Formula & Symmetry & System & Theory & Remark & Result \\
\hline
O_3≡Si• defect near the interface of SiO$_{2}$ on the polar faces of 4H-SiC & - & 4.6 Å into the amorphous SiO2 from interface 1, the Si face, (0001), of 4H-SiC against SiO2, total charge 0, reaction: Si• + H2S → Si-SH + H & HSE06 & one path at one site in one model; an end point may not be fully relaxed; not checked against measurements & E$_{TS}$ − E(DB⁰) − E(H$_{2}$S, gas) 0.65 eV; energy of the reaction-path end point relative to the neutral dangling bond and H$_{2}$S at infinite separation 0.57 eV \\
rhodium aluminide & Pm$\bar{3}$m & Fe$_\text{Al}$ defect, rich limits set by the pure elements or spontaneous vacancies, ignoring other compounds & RPBE on r2SCAN geometries & not checked against measurements & defect formation energy of dissolved Fe, Rh-rich chemical potentials, bulk Fe reference -0.15 eV; defect formation energy of dissolved Fe, Al-rich chemical potentials, bulk Fe reference 1.43 eV \\